Computed values

GGA-PBEsol predicts that the (010) surface of Sc2GaN3 (Immm) (6.7 Å film) has an ionisation energy of 4.10 eV. When TiO2 (anatase, I41/amd) is measured, the ionisation energy is 7.3 eV (valence band maximum relative to vacuum). GGA-PBE predicts that the (100) surface of TiO2(B) (C2/m) (5.9 Å film) has an ionisation energy of 7.86 eV.